Computed values

CuO (P42/mmc) was studied in rev-vdW-DF2, where its density of states within about 0.2 eV of the Fermi level equals 0.546 states/eV per atom and its mean Fermi velocity equals 3.016 10⁵ m/s.
Within r²SCAN, NbRu2Al (Fm-3m) is found to have a density of states within about 0.2 eV of the Fermi level of 0.042 states/eV per atom.
The (001) surface of Ti2VC3 (Immm) (t_film = 18.0 Å) was studied in rev-vdW-DF2, where its density of states within about 0.2 eV of the Fermi level equals 0.353 states/eV per atom.
The (100) surface of Hg2In (I4/mmm) (t_film = 5.5 Å) was studied in LDA (VWN), where its density of states within about 0.2 eV of the Fermi level equals 0.577 states/eV per atom.
The (100) surface of AuCuBi (P4/nmm) (t_film = 8.4 Å) was studied in GGA-PBEsol, where its density of states within about 0.2 eV of the Fermi level equals 0.363 states/eV per atom.
Within BLYP, the (001) surface of Pd (Fm-3m) (t_film = 11.6 Å) is found to have a density of states within about 0.2 eV of the Fermi level of 2.074 states/eV per atom.
Within GGA-PBEsol, the (11-20) surface of MoRu (P-6m2) (t_film = 4.1 Å) is found to have a density of states within about 0.2 eV of the Fermi level of 1.323 states/eV per atom.
Within GGA-PBE, a (001)-oriented slab of MgAg2 (film thickness ca. 10 Å, {0001} surface in the underlying hexagonal setting) is found to have a density of states within about 0.2 eV of the Fermi level of 0.307 states/eV per atom.
The (100) surface of MnP-type NiSi (t_film = 5.1 Å) was studied in GGA-PBEsol, where its density of states within about 0.2 eV of the Fermi level equals 0.763 states/eV per atom.
A sheet of CoPd5I2 (I4/mmm) (2 layers) was studied in DFT-LDA, where its density of states within about 0.2 eV of the Fermi level equals 1.442 states/eV per atom, its spin polarisation near the Fermi level equals -58.63 % and its largest spin moment on one atom equals 2.288 μB.
Within rSCAN, the (0001) surface of hcp Cu (P63/mmc) (t_film = 6.4 Å) is found to have a density of states within about 0.2 eV of the Fermi level of 0.339 states/eV per atom.
Within DFT-LDA, the (001) surface of B27 TiSi (t_film = 7.4 Å) is found to have a density of states within about 0.2 eV of the Fermi level of 1.029 states/eV per atom.
Hf2CN (Pmmn) was studied in GGA-PBEsol, where its density of states within about 0.2 eV of the Fermi level equals 0.192 states/eV per atom.
The (001) surface of Ni2PdSb4 (C2/m) (t_film = 5.3 Å) was studied in GGA-PBEsol, where its density of states within about 0.2 eV of the Fermi level equals 0.364 states/eV per atom.
The (100) surface of Ni2GeSi (Pmn21) (t_film = 5.1 Å) was studied in GGA-PBE, where its density of states within about 0.2 eV of the Fermi level equals 0.441 states/eV per atom.
Within DFT-LDA, the (010) surface of Zr3TiN2 (Amm2) (t_film = 7.7 Å) is found to have a density of states within about 0.2 eV of the Fermi level of 0.929 states/eV per atom.
Within DFT-LDA, TaMoO4 (Pm) is found to have a density of states within about 0.2 eV of the Fermi level of 0.299 states/eV per atom.
Within GGA-PBEsol, the (110) surface of Ti2PdZn (P4/mmm) (t_film = 9.0 Å) is found to have a density of states within about 0.2 eV of the Fermi level of 1.511 states/eV per atom.
Within GGA-PBEsol, the (001) surface of PtAs2 (C2/m) (t_film = 16.6 Å) is found to have a density of states within about 0.2 eV of the Fermi level of 0.410 states/eV per atom.
Within revPBE+D3(BJ), the (0001) surface of hcp Au (P63/mmc) (21.9 Å film) is found to have a density of states within about 0.2 eV of the Fermi level of 0.311 states/eV per atom.
The (100) surface of Ag3Sn (Pmmn) (9.5 Å film) was studied in GGA-PBE, where its density of states within about 0.2 eV of the Fermi level equals 0.239 states/eV per atom.
The (11-20) surface of YSi2 (P6/mmm) (t_film = 4.1 Å) was studied in GGA-PBEsol, where its density of states within about 0.2 eV of the Fermi level equals 0.835 states/eV per atom.
Within LDA+U, an ultrathin sheet of CuSnO2 (P4mm) (layer count 4) (remark: doubtful) is found to have a density of states within about 0.2 eV of the Fermi level of 0.364 states/eV per atom.
Within GGA-PBEsol, the (11-20) surface of TaWN2 (P3m1) (9.1 Å film) is found to have a density of states within about 0.2 eV of the Fermi level of 0.425 states/eV per atom.